First-principles data

We ran r2SCAN on an O atom (bonded to 1 In, 1 Ga and 1 Zn; 2.70 Å from the defect) at an O vacancy holding two H (charge 0; as two H on metals; the missing O was bonded to 3 In and 1 Zn; nearest metals In at 1.8 Å, Zn at 2.0 Å, In at 2.2 Å, In at 2.6 Å and Ga at 3.5 Å) in amorphous InGaZnO4 (remark: such values missed their lab check; a learned potential made the glass; includes a lasting rearrangement of the glass) and found that its ¹⁷O quadrupole coupling constant (C_Q) is 4.96 MHz and its electric-field-gradient (EFG) asymmetry η is 0.60.
When the reaction SiCl3CH3* → CH3* + SiCl3* on Si-terminated IrSi(011) (axes b < a < c) is calculated with harmonic transition-state theory on RPBE//rev-vdW-DF2 (remark: only an estimate, as no saddle converged), the lg(k_rev/s⁻¹) at 300 °C, site-normalised, unit coverages is -9.5 and the common logarithm of the reaction probability per molecule striking the surface from the gas at 300 °C is -20.7.
We ran r2SCAN on interstitial Li in ceria (CeO2) (Fm-3m) and found that its Bader charge on Li for defect charge state q = +1 is 0.89 e.
When an O atom (bonded to 3 In at 2.03 to 2.12 Å) in a-In–Ga–Zn–O with cation ratio In:Ga:Zn = 2:1:1 (sample 6, generated by quenching, no defect introduced) is calculated with HSE06 on r²SCAN geometries (remark: such values missed their lab check; a learned potential made the glass), the ¹⁷O quadrupole coupling constant (C_Q) is 4.45 MHz.
We ran r²SCAN+rVV10 on the etch step (*Ge)GeF3 + HF(g) → *GeH + GeF4(g) (HF breaking the last Ge-Ge back bond; once the site has reacted with 2 F2) on fluorine-passivated Ge(100)-2×1 surface with one fluorine atom on each dimer atom (cell area 1.28 nm²) (remark: not checked against measurements) and found that its reactant adsorption energy (negative if bound) is -0.65 eV.
When a neutral N atom interacting with a neutral Sc atom in vacuum (lowest of the calculated electronic states) is calculated with scalar-relativistic r²SCAN (remark: the basis may hold a barely bound electron too tightly), the ε_HOMO(R = 0.5 Å) is -0.98 eV.
We ran RPBE on Zr-doped Σ9 (114)[1-10] symmetric tilt grain boundary in bcc Mo (A = 0.84 nm² per solute) (remark: the same calculation in r2SCAN missed its lab check) and found that its impurity segregation energy from substitutional solution in bulk molybdenum, energetically most favourable site (negative if bound) is -1.40 eV.
When the band of the Ge-Cl stretch of Cl bonded to Ge (one mode per cell) at the reacting site before the step H* + Cl* → HCl(g) (at the two atoms of one dimer (Si-H and Ge-Cl)) on (2×1)-reconstructed Si(001) with all other surface sites left bare (2.4 nm² surface cell) is calculated with r²SCAN+rVV10, the average length of the stretching bonds is 2.188 angstrom and the interatomic force constant along the bond axis, from the Cartesian Hessian is 11.4 eV/Å².
We ran r²SCAN molecular dynamics on the oxygen recoil atom in Si2N2O (disilicon dinitride oxide) (sinoite lattice with c < b < a, 2-fold Si-coordinated site, cell size 200 atoms, temperature 0 K, [-0.25 0.08 -1] knock-on, 75° off the vector to a bonded neighbour, Si atom 4.8 Å ahead with a lateral offset of 0.5 Å) (remark: this method missed its lab check in oxides) and found that its TDE for any surviving defect is 10.4 eV and its TDE for Frenkel pair production (PKA or any other atom) is 10.4 eV.
We ran ωB97M-V//ωB97X-D3(BJ) on the gas-phase dissociation SnH(NMe2)2⁻ → SnH(NMe2) + NMe2⁻ (remark: not checked against measurements) and found that its energy of dissociation at 0 K is 2.57 eV.
We ran rev-vdW-DF2 on the reaction Ni(tmeda)Cl* + AlH3Cl* → NiH(tmeda)Cl* + AlH2Cl* on Al/Ni-terminated NiAl(110) (tmeda: tetramethylethylenediamine) (remark: this method puts whole depositions too far uphill) and found that its reaction energy with each species adsorbed separately is -0.24 eV.
When an O atom (bonded to 3 In and 1 Ga at 1.88 to 2.48 Å) in amorphous In-Ga-Zn oxide (In:Ga:Zn = 2:2:1) (defect-free, quenched sample 5) is calculated with HSE06 on r²SCAN geometries (remark: such values missed their lab check; a learned potential made the glass), the ¹⁷O quadrupole coupling constant (C_Q) is -3.80 MHz.
We ran one-shot HSE06 on r²SCAN+rVV10 orbitals and geometries on a free-standing (110) film of 8 cation layers cut from monoclinic (P21/c) Hf0.5Zr0.5O2 (Hf and Zr in alternate planes, bare) (remark: not checked against measurements; the k-mesh can miss a band edge) and found that its EEA from the bulk CB edge on the high-vacuum-level side of the film is 1.38 eV and its electron affinity χ of the lower-E_vac face, referenced to the bulk conduction band minimum is 1.34 eV.
We ran ωB97M-V/SMD//B3LYP-D4 with 12 explicit outer waters on the aqueous equilibrium [BaF(H2O)7]⁺ ⇌ [BaF(OH)(H2O)6] + H⁺ (remark: this method missed its lab check; the method's mean absolute error on like measurements is 1.6 log units) and found that its acid ionization constant (pK_a) at 25 °C is 14.9 and its standard reaction Gibbs energy at 25 °C is 85.1 kJ mol⁻¹.
We ran PBEsol ΔSCF on r²SCAN+rVV10 geometries on an F atom (no bond to the surface; accepting 4 H bonds from N) of reacted XeF2 (split into Xe (with no bond to the surface), F (with no bond to the surface) and F (on Si)) on β-Si3N4(0001) surface with 6.0 NH2 and 6.0 NH groups per nm² (surface coverage 0.67 nm⁻²) (remark: not checked against measurements; other products may be lower) and found that its F 1s binding energy minus that of F bonded to Xe in gaseous XeF2 is -5.87 eV.
We ran r²SCAN-D4//ωB97X-D3(BJ) on the gas-phase silylation reaction MoF5 + Si2H6 → Mo(SiH3)F4 + SiH3F (remark: not checked against measurements) and found that its enthalpy of reaction at 298 K is -43.5 kJ mol⁻¹.